Computed values

With RPBE//rev-vdW-DF2, we obtain for the reaction AlH2(Me-amd)* → AlH(Me-amd)* + H* on Ru(0001) (Me-amd: N,N'-dimethylacetamidinate) (remark: this method puts whole depositions too far uphill) a reaction energy with each species adsorbed separately of -0.02 eV. With r2SCAN+rVV10//rev-vdW-DF2, we obtain for the reaction CCHCHCHC(C)CC* → CCHCHCHCC* + C2* on Mo(321) (remark: not checked against measurements) a reaction energy with each species adsorbed separately of -0.86 eV.